First-principles data

1. Ca2PtAu (Fm-3m, No. 225): r2SCAN ⟨q_Bader⟩(Ca) 1.38 e, ⟨q_Bader⟩(Pt) -1.57 e, ⟨q_Bader⟩(Au) -1.19 e